Calculations on ScY2Na3O6 (space group C2/m, #12) with HSE06 yield a calculated band gap of 6.05 eV. Calculations on Sc2CSe (space group R-3m, #166) with r²SCAN yield a calculated band gap of 0.00 eV.